Calculated properties

r2SCAN run on La2WN4 (Fddd) finished: N a-axis RMS displacement at 298 K = 0.097 Å, square root of the b-axis mean-square displacement of N at 298 K = 0.098 Å, root mean square atomic displacement (N, ∥ c, 298 K) = 0.093 Å